Computed values

In at the [1̄11] Σ13 (431) symmetric tilt grain boundary in bcc Mo (solute on the Mo site 2.3 Å away from the interface plane, boundary area of 1.01 nm² per solute atom) was studied in r²SCAN (remark: this method missed its lab check), where its E_seg relative to a substitutional site in bulk Mo (negative if bound) equals -0.18 eV.